## Sr4Au2Bi5 (P2/m)
r2SCAN+rVV10 results
interband imaginary permittivity ε″ at 0.5 eV: 40
interband imaginary permittivity ε″ at 0.75 eV: 36
interband imaginary permittivity ε″ at 1 eV: 31
interband imaginary permittivity ε″ at 1.25 eV: 21
interband imaginary permittivity ε″ at 1.5 eV: 18
interband imaginary permittivity ε″ at 2 eV: 12

## LaRh2SnAs (P4/nmm)
DFT (r2SCAN) results
real part of the relative permittivity at 633 nm: 2.0
imaginary dielectric function ε_2(633 nm): 14

## La8PtIn2 (C2/m)
DFT (r2SCAN) results
mean La Bader volume: 29.7 Å^3
mean Pt Bader volume: 35.1 Å^3
mean In Bader volume: 39.8 Å^3

## SD-Li2PO2N
DFT (r2SCAN) results
splitting of the top two valence bands: 0.00 eV

## LaCo3Cr4O12 (Im-3)
r2SCAN+U results
lanthanum 5d occupation number per atom: 1.2
occupied La 5d band centre relative to the VBM: -3.98 eV
lanthanum 4f occupation number per atom: 0.2
occupied La 4f band centre relative to the VBM: -2.74 eV
cobalt 3d occupation number per atom: 7.1
occupied Co 3d band centre relative to the VBM: -3.56 eV

## TiMo2Se2S4 (P3m1)
r2SCAN+rVV10 results
real part of the relative permittivity at 633 nm: 13
imaginary dielectric function ε_2(633 nm): 4.3

## CaAgZn2 (Cmcm)
DFT (r2SCAN) results
C_abs/V of a small sphere in water (400–700 nm): 22 μm²/μm³
C_abs/V of a small sphere in water (700–1350 nm): 3.5 μm²/μm³

## Zr3Rh2Au3 (P-62m)
DFT (r2SCAN) results
C_abs/V of a small sphere in water (400–700 nm): 14 μm²/μm³
C_abs/V of a small sphere in water (700–1350 nm): 4.9 μm²/μm³

## Ca4Ni4Ge3 (Cmcm)
DFT (r2SCAN) results
DOS(E_F): 0.42 per eV per atom

## CeOsSi3 (I4mm)
DFT (r2SCAN) results
L*: 76
CIE a*: -1
b* coordinate in CIELAB colour space: 0.00
CIELAB chroma C*: 1

## C26H30N4S4 (P-1)
r2SCAN+rVV10 results
hole effective mass at 2° from the c axis: 0.73 m₀
hole mass m_h at 17° off the b-axis: 7.1 m₀
m* of holes at 4° from the normal to (100): 13 m₀

## Ti3Al2 (R-3m)
DFT (r2SCAN) results
reflectivity for light of wavelength 450 nm: 53 %
reflectivity for light of wavelength 550 nm: 53 %
reflectivity for light of wavelength 633 nm: 53 %
reflectivity for light of wavelength 650 nm: 54 %

## Cs2AgTaSe4 (Fddd)
r2SCAN+rVV10 results
closest Ta–Se contact distance: 2.42 Å
closest Ag–Se contact distance: 2.64 Å
closest Cs–Se contact distance: 3.62 Å

## SrAg2Al (Pnma)
DFT (r2SCAN) results
real part of the relative permittivity at 633 nm: -7.7
imaginary dielectric function ε_2(633 nm): 20

## KFe3(CO3)4 (C2)
r2SCAN+U shifted to the HSE06 gap results
long-wavelength index of refraction: 1.86
high-frequency relative permittivity: 3.45
refractive index at 589 nm: 1.87
long-wavelength Δn: 0.238
birefringence at 589 nm: 0.186
direct-transition absorption onset at α = 1 × 10⁴ cm⁻¹: 1.12 eV

## ScNi4Ag (F-43m)
DFT (r2SCAN) results
magnetization M: 0.2 μB per atom

## TlCuHgS2 (P2/c)
r2SCAN+rVV10 results
splitting of the top two valence bands: 0.65 eV

## Hf6AlBi2 (P-62m)
DFT (r2SCAN) results
reflectivity for light of wavelength 450 nm: 39 %
reflectivity for light of wavelength 550 nm: 57 %
reflectivity for light of wavelength 633 nm: 55 %
reflectivity for light of wavelength 650 nm: 54 %

## C2H8I3NSn (Pna21)
r2SCAN+rVV10 results
bandgap pressure coefficient α_P: -95.8 meV/GPa
calculated V(dE_g/dV): 1.10 eV
calculated volume deformation potential of the minimum direct band gap: 1.08 eV
bulk modulus B: 11.5 GPa

## NaUZrSe4 (Imma)
r2SCAN+rVV10 results
closest Zr–Se contact distance: 2.71 Å
closest Na–Se contact distance: 2.76 Å
closest U–Se contact distance: 2.89 Å

## Hf2SnC MAX phase
DFT (r2SCAN) results
remark: metallic, and in good metals electrons carry most of the heat
electronic part of the thermal conductivity at 300 K derived from the electrical resistivity via the W–F law: 47 W m-1 K-1
bulk/shear modulus ratio: 1.58
v_l: 4.83 km s⁻¹
transverse acoustic velocity: 2.83 km s⁻¹
average sound velocity: 3.14 km s⁻¹
θ_Debye: 361 K
κ_L,min: 0.87 W m-1 K-1

## Ba3LaZnWReO12 (R3m)
DFT (r2SCAN) results
heat of formation: -2.7 eV/atom

## Co2P3O10 (P-1)
r2SCAN+U results
mean atomic volume: 15 Å^3/atom

## Ba2Sc2Mg15 (R-3m)
DFT (r2SCAN) results
ρ × λ (worst axis): 26.5 ×10⁻¹⁶ Ω m²
spin polarization of the current: -13 %

## Mo3CrB4 (Amm2)
DFT (r2SCAN) results
Curie point: 302 K
magnetic transition temperature (MFA): 450 K
Curie-Weiss temperature θ_CW: 450 K
magnon bandwidth: 261 meV

## RuIr5 (Cmmm)
DFT (r2SCAN) results
real part of the relative permittivity at 633 nm: -23
imaginary dielectric function ε_2(633 nm): 39

## Ba2MgPt2In3 (Cm)
DFT (r2SCAN) results
Drude plasma frequency: 3.05 eV
root-mean-square Fermi velocity: 4.67 ×10⁵ m/s
electrical resistivity times electron MFP: 26.2 ×10⁻¹⁶ Ω m²
smallest intraband plasma frequency: 2.56 eV
ω_p,max: 3.61 eV
electrical resistivity times electron mean free path (ρ·λ) for transport along the best axis: 19.5 ×10⁻¹⁶ Ω m²

## RbKAgF6 (Cm)
DFT (r2SCAN) results
closest Ag–F contact distance: 1.92 Å
closest Rb–F contact distance: 2.82 Å
closest K–F contact distance: 2.83 Å

## InTiVF6 (C2/c)
r2SCAN+U results
vanadium 3d occupation number per atom: 3.4
occupied V 3d band centre relative to the VBM: -0.72 eV
fluorine 2p occupation number per atom: 5.6
occupied F 2p band centre relative to the VBM: -6.30 eV

## La3CoSi2 (Pnma)
DFT (r2SCAN) results
silicon 3p occupation number per atom: 3.0
barycentre of the filled part of the Si 3p band referenced to the Fermi energy: -1.87 eV

## CaPt3In2 (P6/mmm)
DFT (r2SCAN) results
real part of the relative permittivity at 633 nm: -8.0
imaginary dielectric function ε_2(633 nm): 14

## FePd8Al2 (C2/m)
DFT (r2SCAN) results
heat of formation: -0.5 eV/atom